[r2SCAN+U] Li₁₃Mn₁₇O₄₀ [No. 2] (remark: the magnetic order is undecided): magnetic moment per atom = 0.5 μB per atom
[r2SCAN+rVV10] Bi₂B₉S₉ [No. 164], spin-unpolarized: mass per unit volume = 3.86 g/cc, E_coh = 4.89 eV per atom
[r²SCAN] Er₄MgCo [No. 216]: elastic shear modulus = 20 GPa, Young's modulus of elasticity = 54 GPa
[a photovoltaic cell's simulation (drift-diffusion, with HSE06's gap and AMSET on r2SCAN's bands)] LiZn₂InTe₄ [No. 82], light: lamp, lifetime: 1, gap: HSE06, bands: semilocal: η_cell under lamp irradiation = 25.0 %, open-circuit voltage (VOC) under the lamp = 0.73 V, short-circuit current per unit incident power under lamp illumination = 446 mA/W, PV cell fill factor in lamplight = 77 %
[r2SCAN+U+rVV10] BiNi2AlO6 [Pbcm]: maximum local magnetic moment = 1.23 μ_B, magnetisation μ0M = 0.00 T, magnitude of the spin polarisation P at the Fermi energy = 0.00 %, energy gain of the FM state over the most stable alternative spin configuration = -13 meV per magnetic atom
[r2SCAN+rVV10] MnZn2P2 [P-3m1]: maximum local magnetic moment = 4.33 μ_B, magnetisation μ0M = 0.00 T, energy gain of the FM state over the most stable alternative spin configuration = -35.8 meV per magnetic atom
[r2SCAN+rVV10] LiFeSe₂ [No. 111]: magnetic moment per atom = 0.0 μB per atom
[r²SCAN] Y₃NiHfN₅ [No. 2]: computed E_gap = 0.7 eV